We ran r2SCAN+SOC + Boltzmann transport with a constant relaxation time on BaSb2 (P21/m) (r2SCAN structure, axes b < a < c) (remark: the same calculation in r2SCAN missed its lab check on Hall coefficients for a constant mean free path; without dispersion, so weakly bound layers or chains may lie too far apart; its Fermi surface is small, so slight doping could change this greatly) and found that its ordinary ⟨RH⟩ (295 K, B → 0, orientation average) is -251 ×10⁻¹⁰ m³/C. We ran ωB97M-V//ωB97X-D3(BJ) on the loss of neutral OH from gas-phase Co(OH)⁻ to give Co⁻ (remark: not checked against measurements) and found that its D(0 K) is 3.84 eV. We ran HSE06 on r2SCAN geometries on a Ga atom (bonded to 5 O; 2.42 Å from the defect) at interstitial H (charge -1; as H on metal; nearest metals In at 1.7 Å, Ga at 2.4 Å, In at 2.6 Å, In at 3.1 Å and In at 3.2 Å) in InGaZnO4 in the amorphous state (remark: such values missed their lab check; a learned potential made the glass; usually not the lowest form at this charge) and found that its C_Q(⁷¹Ga) is 18.9 MHz. We ran r2SCAN+rVV10 on a perovskite cell of 8 CaTiO3 units with 5 of its titanium atoms replaced by tin (one SQS realization, zero-stress geometry, s.g. P1, a ≤ b ≤ c in pseudocubic notation) (remark: not checked against measurements) and found that its length of lattice vector a is 3.888 Å, its lattice parameter b is 3.899 Å, its cell parameter along the c axis is 3.904 Å, its V/f.u. is 59.17 Å^3, its average bond angle at anions shared by neighboring octahedra is 148.9 degrees and its largest departure of a unit-cell angle from 90° is 1.6 degrees. When the reaction [C4H12NSi]* + Ru(C6H6)(chd) → [C4H12NSi]Ru(C6H6)* + chd (Ru(C6H6)(chd) = (benzene)(1,3-cyclohexadiene)ruthenium) at a full inhibitor layer of bis(dimethylamino)dimethylsilane (bound by SiMe2(NMe2)2 + H* → SiC4H12N* + C2H7N; 2.1 per nm²) on amorphous SiO2 with 4.1 OH/nm² (supercell area 1.45 nm², p_gas = 10 Pa) is calculated with transition-state theory on rev-vdW-DF2//r2SCAN+rVV10 (remark: not checked against measurements; from a constrained structure, not a true saddle; one patch of a glass that a learned potential made; the slab has a lower form; the true top may be higher; with estimated vibrations), the log10 of the rate constant from the adsorbed state in s⁻¹ at 250 °C is -18.5. We ran r2SCAN-D4//ωB97X-D3(BJ) on the RuF2 + F channel of gas-phase RuF3 dissociation (remark: not checked against measurements) and found that its energy required to break the bond at T = 0 K is 3.48 eV. When a substitutional P impurity at the O site in sapphire (aluminium oxide) (neutral charge state, 1 unpaired electron, defect concentration 1 × 10²⁰ cm⁻³, T = 300 K, RTA) is calculated with PBEsol (partly with r2SCAN force constants) + T-matrix and Boltzmann transport (remark: the same calculation in r2SCAN missed its lab check; leaves out scattering by the defect's spin or reorientation), the cut-off frequency below which phonon modes account for 50% of the lattice heat conduction is 3.8 THz and the mean free path below which phonons carry 50% of the heat is 51 nm. When a vacuum-separated ZrO2 (011) slab containing 6 cation planes and constructed from the non-centrosymmetric orthorhombic structure (space group Pca2_1) (1 O²⁻ relocated to the positive face from the negative face for every 76 Å², 1 by 2 surface cell, polar direction parallel to c) is calculated with r2SCAN+rVV10 (remark: not checked against measurements), the mid-film polar off-centering as a proportion of bulk, measured along the bulk off-centering direction is 104 %, the modulus of the in-plane polar displacement uIP (cations relative to anions, slab centre) is 0.208 Å and the polar displacement Δz (cation minus anion) in the central layers of the slab, toward the positive surface is 0.217 Å. We ran RPBE//r2SCAN+rVV10 on the removal of one surface atom as CuO(g) on initially bare Cu(110), after adsorbing 5.6 O per nm² (0.72 nm² cell) (remark: not checked against measurements; a rebuilt layer, which a real surface needn't reach; an upper bound) and found that its energy of removal at the most favourable site found, using surface ligands where any are needed is 4.56 eV. We ran r2SCAN on interfacial C in the Cu(111)/N-TiN(111) coincidence interface (N-terminated TiN) (solute coverage 1 atom per 0.66 nm², 4:3 coincidence cell, 30° rotation, TiN strained -2.4% and -2.4%) (remark: not checked against measurements; an idealized interface, with no sites tried inside the TiN) and found that its segregation energy at the most stable site, relative to an interstitial site in bulk Cu (negative = favorable segregation) is -0.05 eV. When orthorhombic RuB2 (ruthenium diboride) (Pmmn) (geometry optimized at the r²SCAN level, axis convention a < c < b) is calculated with r2SCAN+SOC, the ballistic conductance per unit area across the (001) plane is 0.305 ×10¹⁵ S/m², the ballistic conductance per unit area across the (100) plane is 0.315 ×10¹⁵ S/m², the ballistic conductance per unit area across the (010) plane is 0.471 ×10¹⁵ S/m², the ballistic conductance per unit area across the (110) plane is 0.348 ×10¹⁵ S/m², the ballistic conductance per unit area across the (101) plane is 0.325 ×10¹⁵ S/m² and the ballistic conductance per unit area across the (011) plane is 0.402 ×10¹⁵ S/m². We ran PBEsol on (Al, V) co-doped rutile TiO2 with 1 Al and 1 V on Ti sites in 16 formula units (lowest-energy config. found, stress = 0, SG Cm, ideal rutile axes, a ≤ b) (remark: the same calculation in PBEsol on the r2SCAN+rVV10 structure missed its lab check) and found that its high-frequency dielectric constant along a is 6.99, its electronic dielectric constant ε∞ along b is 6.99 and its optical-frequency dielectric constant for E ∥ c is 8.23. When the gas-phase dissociation Ru(allyl)Cl(CO)⁺ → RuCl(CO) + allyl⁺ is calculated with ωB97M-V//ωB97X-D3(BJ) (remark: not checked against measurements; a ground state's spin is unsure), the D(0 K) is 2.98 eV. We ran scalar-relativistic r2SCAN on the Ta + Re system (two neutral atoms in free space) (lowest-energy state found, ratio of the interatomic potential to the unscreened nuclear repulsion) (remark: not checked against measurements; lacks spin-orbit coupling, which matters here) and found that its ratio of the interatomic potential to the unscreened nuclear Coulomb repulsion at 1.8 Å is -5.72e-05 and its ratio of the interatomic potential to the unscreened nuclear Coulomb repulsion at 2 Å is -0.000107. We ran rev-vdW-DF2 on Cl_Mo defect 1.2 Å beneath the Si-terminated hexagonal MoSi2(10-11) surface (Cl displaced from the lattice site after relaxation) (remark: this method missed its lab check on pure metals; metastable, as the impurity lies lower away from the site) and found that its substitution energy of Cl for Mo (Cl referenced to gas-phase HCl minus ½ H2, Mo to solid Mo) is 1.35 eV. When the splitting of the silicon model compound SiH2F-SiH3 at the Si-Si bond by the F⁻ anion in water (extra explicit waters: 3, etchant: 1 M, mechanism: associative) is calculated with r2SCAN-D4/SMD//B3LYP-D4 (remark: this method missed its lab check), the G(product complex) − G(separated reactants) at 25 °C is -99.3 kJ/mol.